Calculated properties

With MACE-MPA-0 (machine-learned potential), we obtain for TaNiSi in No. 216 a longitudinal speed of sound in a polycrystal of 5.869 km/s, a transverse speed of sound in a polycrystal of 2.869 km/s and an elastic Debye temperature of 389.9 K.